Calculated properties

At the r²SCAN level, an O atom (bonded to 2 Ga and 1 Zn at 1.80 to 2.06 Å) in amorphous InGaZnO4 (cooled at 270 K/ps) (defect-free, quenched sample 7) (remark: such values missed their lab check; a learned potential made the glass) shows a ¹⁷O QCC (C_Q) of 5.74 MHz and an EFG asymmetry parameter η of 0.48.